First-principles data

monoclinic indium gallium zinc oxide (space group P2/m), N-N pair (N$_{\mathrm{O}}$–N$_{\mathrm{O}}$), Ga and Zn ordered in rows, charge -1, spin 1/2, on the O site with 2 Ga and 2 Zn at a mean 2.03 Å and the O site with 2 Ga and 2 Zn at a mean 2.03 Å, about C1 symmetry, nucleus: Zn with 1 N at 1.98 Å and 3 O at 1.98 to 2.01 Å, 1.98 Å from the atom with the most spin by PBEsol on HSE06 geometries (remark: the isotropic part lacks core polarization) => ⁶⁷Zn isotropic hyperfine interaction A$_{iso}$ -20.9 MHz, ⁶⁷Zn dipolar hyperfine coupling T (A∥ = a$_{iso}$ + 2T) -2.10 MHz
wurtzite ZnO (space group P63mc), Pd on Zn's site, charge +2, spin 1, about C3v symmetry, nucleus: Zn with 4 O at 1.94 to 2.01 Å, 3.37 Å from the atom with the most spin, mean of 6 alike by PBEsol on HSE06 geometries (remark: the isotropic part lacks core polarization) => ⁶⁷Zn isotropic hyperfine interaction A$_{iso}$ -2.07 MHz, ⁶⁷Zn dipolar hyperfine coupling T (A∥ = a$_{iso}$ + 2T) 1.02 MHz